Calculations on B4FeHf [No. 65] with GAM yield a density of states within about 0.4 eV of the Fermi energy of 0.351 states/eV per atom.

Calculations on Ni4Pd3PtSi8 [No. 6] with HISS yield a density of states within about 0.4 eV of the Fermi energy of 0.197 states/eV per atom.

With BLYP, we obtain for calcium incorporated on the magnesium sublattice (CaMg) (next to 3 Al, 3 Ir, 4 Mg and 1 Pt) in Al2IrMg4Pt [No. 187] (1 in 16) a density of states within about 0.4 eV of the Fermi energy of 0.424 states/eV per atom.

Calculations on a neutral vanadium-site vacancy (v_V) in V2W [No. 227] (24-atom cell) with DFT (r2SCAN) yield a density of states within about 0.4 eV of the Fermi energy of 0.757 states/eV per atom.

Calculations on cobalt incorporated on the platinum sublattice (CoPt) (site 2 of 3) in La3Pt4 [No. 148] (1 in 16) with AM05 yield a density of states within about 0.4 eV of the Fermi energy of 0.511 states/eV per atom.

With DFT-PBEsol, we obtain for CuFeO6Sb2 [No. 146] a density of states within about 0.4 eV of the Fermi energy of 0.405 states/eV per atom and a spin polarization P close to the Fermi level of -27.29 %.

With r2SCAN+SOC, we obtain for Hf substituting for Ta (site 1 of 2) in Ta4W5Mo [P4/mmm] (1 in 16) a density of states within about 0.4 eV of the Fermi energy of 0.629 states/eV per atom.

Calculations on antimony incorporated on the titanium sublattice (SbTi) in h-Al2Ti (1 in 12) with DFT (r2SCAN) yield a density of states within about 0.4 eV of the Fermi energy of 0.465 states/eV per atom.

Calculations on a neutral cobalt-site vacancy (VCo) (site 1 of 2) in G-phase Al16Co7Ti6 (29-atom cell) with BLYP yield a density of states within about 0.4 eV of the Fermi energy of 0.699 states/eV per atom.

Calculations on Zr3GaO [Cmcm] with hybrid DFT (HSE06) yield a density of states within about 0.4 eV of the Fermi energy of 0.411 states/eV per atom.

Calculations on arsenic incorporated on the selenium sublattice (AsSe) in BeCu2GeSe4 [No. 121] (1 in 16) with hybrid DFT (HSE06) yield a density of states within about 0.4 eV of the Fermi energy of 0.135 states/eV per atom.

Calculations on Nb substituting for Ta (site 1 of 3) in TiTaC2 [P4mm] (1 in 12) with DFT-PBEsol yield a density of states within about 0.4 eV of the Fermi energy of 0.286 states/eV per atom.

Calculations on a neutral tungsten-site vacancy (VW) in ordered W1.5Mo1.5Al [No. 155] (32-atom cell) with HISS yield a density of states within about 0.4 eV of the Fermi energy of 0.373 states/eV per atom.

With SG4, we obtain for Au2BaCdMg [No. 5] a density of states within about 0.4 eV of the Fermi energy of 0.487 states/eV per atom.

With DFT (r2SCAN), we obtain for yttrium incorporated on the lutetium sublattice (YLu) in Ba2LuO6W [No. 225] (1 in 4) a density of states within about 0.4 eV of the Fermi energy of 0.317 states/eV per atom.

Calculations on Ag5Au3In4 [No. 156] with DFT (r2SCAN) yield a density of states within about 0.4 eV of the Fermi energy of 0.288 states/eV per atom.

With DFT-PBEsol, we obtain for carbon incorporated on the oxygen sublattice (CO) in Ba2IrO6Sc [No. 225] (1 in 18) a density of states within about 0.4 eV of the Fermi energy of 0.331 states/eV per atom, a spin polarization P close to the Fermi level of -24.57 %, a total spin magnetic moment of the cell of 3.749 μ_B and a largest local spin magnetic moment μ_spin of 0.802 μ_B.

Calculations on niobium incorporated on the iridium sublattice (NbIr) (site 2 of 2) in IrSe2 [No. 62] (1 in 16) with DFT-PBEsol yield a density of states within about 0.4 eV of the Fermi energy of 0.278 states/eV per atom.

Calculations on SiTa7 [No. 139] with AM05 yield a density of states within about 0.4 eV of the Fermi energy of 0.961 states/eV per atom.

Calculations on a neutral native iridium interstitial (Ir_i) in Ir3Sc5 [No. 2] (32-atom cell) with DFT-PBEsol yield a density of states within about 0.4 eV of the Fermi energy of 0.657 states/eV per atom.

With DFT (r2SCAN), we obtain for gold incorporated on the iridium sublattice (AuIr) in IrMgNiSc [No. 216] (1 in 8) a density of states within about 0.4 eV of the Fermi energy of 0.450 states/eV per atom.

Calculations on tantalum incorporated on the molybdenum sublattice (TaMo) in β-Ge2Mo (1 in 9) with HISS yield a density of states within about 0.4 eV of the Fermi energy of 0.162 states/eV per atom.

With DFT-PBEsol, we obtain for neutral platinum on the tin site (PtSn) in half-Heusler MgPtSn (24-atom cell) a density of states within about 0.4 eV of the Fermi energy of 0.447 states/eV per atom.

With r2SCAN+SOC, we obtain for Lu substituting for Sc (next to 6 Ag, 2 Bi and 6 Sc) in Sc6Ag5Bi [C2/m] (1 in 12) a density of states within about 0.4 eV of the Fermi energy of 0.853 states/eV per atom.

Calculations on S8Sn3V [No. 166] with DFT-PBEsol yield a density of states within about 0.4 eV of the Fermi energy of 0.417 states/eV per atom, a spin polarization P close to the Fermi level of 53.40 % and a largest local spin magnetic moment μ_spin of 0.830 μ_B.

With DFT (LDA), we obtain for a neutral scandium-site vacancy (VSc) (next to 2 As, 3 P and 1 Sb) in As2P3SbSc6 [No. 12] (36-atom cell) a density of states within about 0.4 eV of the Fermi energy of 0.289 states/eV per atom.

With BLYP, we obtain for Al substituting for Mg in MgZr4Cu [P4/mmm] (1 in 4) a density of states within about 0.4 eV of the Fermi energy of 0.917 states/eV per atom.

With DFT (r2SCAN), we obtain for FeCo6Ni5 [Immm] a density of states within about 0.4 eV of the Fermi energy of 0.873 states/eV per atom, a spin polarization P close to the Fermi level of -69.53 %, a GH of 73.95 GPa, a Hill Young's modulus EH of 198.7 GPa, a largest local spin magnetic moment μ_spin of 2.986 μ_B and a polycrystalline Poisson's ratio ν (Hill average) of 0.344.

Calculations on HfPo [No. 194] with DFT (r2SCAN) yield a density of states within about 0.4 eV of the Fermi energy of 0.407 states/eV per atom.

With vdW-DF3-opt2, we obtain for a neutral selenium-site vacancy (VSe) (3-fold site) in Chevrel-phase BiMo6Se8 (30-atom cell) a density of states within about 0.4 eV of the Fermi energy of 0.448 states/eV per atom.

Calculations on Al9CaIr2 [No. 191] with DFT (LDA) yield a density of states within about 0.4 eV of the Fermi energy of 0.214 states/eV per atom.

Calculations on niobium incorporated on the titanium sublattice (NbTi) in B2 RuTi [No. 221] (1 in 16) with r2SCAN+D3(BJ) yield a density of states within about 0.4 eV of the Fermi energy of 0.297 states/eV per atom.